According to HSE06+D3, F1 Ga1 S1 in P3m1 (at p = 0.5 GPa) has a theoretical smallest valence-to-conduction band gap at the same k-point of 4.612 eV and a hole effective mass mh* harmonically averaged over directions of 0.557 m0. At the HSE06 hybrid DFT level, Ba1 O6 Sb4 in P4/mmm (fixed BaV4O6 cell) shows a DOS near EF (about ±0.4 eV) of 0.134 states/eV per atom.